crystal, case, theory, remark, result
amorphous In-Ga-Zn-O (In:Ga:Zn = 3:2:1), "O atom (bonded to 1 In, 1 Ga and 2 Zn at 1.91 to 2.14 Å), defect-free quenched configuration #3", HSE06 on r2SCAN geometries, such values missed their lab check; a learned potential made the glass, quadrupole coupling C_Q of ¹⁷O -1.72 MHz
amorphous indium-zinc oxide (2:1 In:Zn), "O atom (bonded to 4 In; to 3 In without the defect; 3.72 Å from the defect) at an O vacancy (charge +2; the missing O was bonded to 4 In; nearest metals In at 2.4 Å, In at 2.4 Å, In at 2.7 Å, In at 2.9 Å and Zn at 3.6 Å)", r2SCAN, such values missed their lab check; a learned potential made the glass, quadrupole coupling C_Q of ¹⁷O 2.11 MHz; field-gradient asymmetry η 0.55
amorphous In-Ga-Zn oxide (In:Ga:Zn = 1:1:4), "O atom (bonded to 2 In and 2 Zn; 3.41 Å from the defect) (the higher in coupling of 2 such) at an O vacancy (charge +2; the missing O was bonded to 1 In, 1 Ga and 2 Zn; nearest metals Zn at 2.6 Å, In at 2.6 Å, Ga at 2.7 Å, Zn at 2.8 Å and Ga at 3.2 Å)", LAK on r2SCAN geometries, such values missed their lab check; a learned potential made the glass, quadrupole coupling C_Q of ¹⁷O 3.16 MHz
amorphous In-Ga-Zn-O (In:Ga:Zn = 3:1:2), "O atom (bonded to 1 In, 1 Ga and 1 Zn; to 2 In, 1 Ga and 1 Zn without the defect; 2.90 Å from the defect) at interstitial H (charge -1; as H on metal; nearest metals Zn at 1.7 Å, In at 1.9 Å, In at 2.2 Å, In at 2.8 Å and In at 3.2 Å)", r2SCAN, such values missed their lab check; a learned potential made the glass; usually not the lowest form at this charge, quadrupole coupling C_Q of ¹⁷O 2.69 MHz; field-gradient asymmetry η 0.88
amorphous In-Ga-Zn oxide (In:Ga:Zn = 2:1:3), "O atom (bonded to 2 In and 1 Zn; 3.40 Å from the defect) at an O vacancy holding one H (charge -1; as H on metal; the missing O was bonded to 2 In and 2 Zn; nearest metals Zn at 1.8 Å, Zn at 1.9 Å, In at 2.4 Å, In at 3.1 Å and Zn at 3.5 Å)", HSE06 on r2SCAN geometries, "such values missed their lab check; a learned potential made the glass; the structure isn't a minimum in HSE06; it may ionize in a larger cell; metals trap two of the electrons, and in HSE06 such forms are almost never as stable as charge +1", quadrupole coupling C_Q of ¹⁷O 5.65 MHz
amorphous indium-zinc oxide (5:1 In:Zn), "O atom (bonded to 4 In; 3.15 Å from the defect) at interstitial H (charge +1; as a hydroxyl; nearest metals In at 2.6 Å, In at 2.8 Å, In at 2.9 Å, In at 2.9 Å and In at 3.1 Å)", LAK on r2SCAN geometries, such values missed their lab check; a learned potential made the glass, quadrupole coupling C_Q of ¹⁷O 2.34 MHz
amorphous In-Ga-Zn-O (In:Ga:Zn = 10:1:1), "O atom (bonded to 2 In and 1 Ga; 2.53 Å from the defect) at an O vacancy holding two H (charge 0; as two H on metals; the missing O was bonded to 2 Ga and 1 Zn; nearest metals Ga at 1.6 Å, Ga at 2.1 Å, Zn at 2.1 Å, Ga at 3.2 Å and In at 3.5 Å)", LAK on r2SCAN geometries, such values missed their lab check; a learned potential made the glass; includes a lasting rearrangement of the glass, quadrupole coupling C_Q of ¹⁷O 4.90 MHz
In₂O₃ in the amorphous state, "O atom (bonded to 3 In; to 4 In without the defect; 2.54 Å from the defect) at an O vacancy (charge +2; the missing O was bonded to 3 In; nearest metals In at 2.2 Å, In at 2.4 Å, In at 2.6 Å, In at 3.0 Å and In at 3.4 Å)", LAK on r2SCAN geometries, such values missed their lab check; a learned potential made the glass, quadrupole coupling C_Q of ¹⁷O 3.99 MHz
amorphous indium-gallium oxide (1:2 In:Ga), "O atom (bonded to 1 In and 2 Ga at 1.81 to 2.21 Å), defect-free quenched configuration #6", r2SCAN, such values missed their lab check; a learned potential made the glass, quadrupole coupling C_Q of ¹⁷O 5.38 MHz; field-gradient asymmetry η 0.70
amorphous indium-zinc oxide (1:3 In:Zn), "O atom (bonded to 1 In and 2 Zn; 2.77 Å from the defect) at interstitial H (charge -1; as a hydroxyl; nearest metals In at 2.4 Å, In at 2.5 Å, Zn at 2.6 Å, Zn at 2.8 Å and In at 3.0 Å)", LAK on r2SCAN geometries, "such values missed their lab check; a learned potential made the glass; it may ionize in a larger cell; metals trap two of the electrons, and in HSE06 such forms are almost never as stable as charge +1", quadrupole coupling C_Q of ¹⁷O -2.40 MHz
amorphous indium-zinc oxide (1:2 In:Zn), "O atom (bonded to 2 In and 2 Zn; 3.40 Å from the defect) at interstitial H (charge -1; as a hydroxyl; nearest metals In at 2.4 Å, Zn at 2.5 Å, Zn at 2.5 Å, In at 2.6 Å and Zn at 3.4 Å)", HSE06 on r2SCAN geometries, "such values missed their lab check; a learned potential made the glass; it may ionize in a larger cell; metals trap two of the electrons, and in HSE06 such forms are almost never as stable as charge +1", quadrupole coupling C_Q of ¹⁷O 2.36 MHz
amorphous In-Ga-Zn oxide (In:Ga:Zn = 1:4:1), "O atom (bonded to 2 Ga and 1 Zn at 1.83 to 1.99 Å), defect-free, quenched sample 8", r2SCAN, such values missed their lab check; a learned potential made the glass, quadrupole coupling C_Q of ¹⁷O 4.71 MHz; field-gradient asymmetry η 0.86
amorphous In-Ga-Zn-O (In:Ga:Zn = 3:1:1), "O atom (bonded to 2 In and 2 Zn; 2.92 Å from the defect) at interstitial H (charge -1; as H on metal; nearest metals Zn at 1.6 Å, Ga at 1.8 Å, In at 3.1 Å, In at 3.3 Å and In at 3.3 Å)", HSE06 on r2SCAN geometries, such values missed their lab check; a learned potential made the glass; usually not the lowest form at this charge, quadrupole coupling C_Q of ¹⁷O 2.33 MHz
amorphous In-Ga-Zn oxide (In:Ga:Zn = 2:3:1), "O atom (bonded to 2 Ga and 2 Zn; to 1 In, 2 Ga and 1 Zn without the defect; 3.40 Å from the defect) at an O vacancy (charge 0; the missing O was bonded to 2 In, 1 Ga and 1 Zn; nearest metals In at 1.9 Å, Ga at 2.2 Å, Zn at 2.4 Å, In at 2.8 Å and Ga at 3.5 Å)", LAK on r2SCAN geometries, such values missed their lab check; a learned potential made the glass, quadrupole coupling C_Q of ¹⁷O 3.71 MHz
amorphous gallium-zinc oxide (5:1 Ga:Zn), "O atom (bonded to 3 Ga; 3.50 Å from the defect) at an O vacancy (charge +2; the missing O was bonded to 3 Ga; nearest metals Ga at 2.2 Å, Ga at 2.5 Å, Ga at 2.6 Å, Ga at 3.1 Å and Zn at 3.1 Å)", r2SCAN, such values missed their lab check; a learned potential made the glass, quadrupole coupling C_Q of ¹⁷O 4.91 MHz; field-gradient asymmetry η 0.67
amorphous indium-gallium oxide (2:1 In:Ga), "O atom (bonded to 3 In and 1 Ga; 3.46 Å from the defect) at interstitial H (charge +1; as a hydroxyl; nearest metals Ga at 2.4 Å, Ga at 2.4 Å, Ga at 2.4 Å, In at 2.8 Å and In at 2.9 Å)", LAK on r2SCAN geometries, such values missed their lab check; a learned potential made the glass, quadrupole coupling C_Q of ¹⁷O -2.23 MHz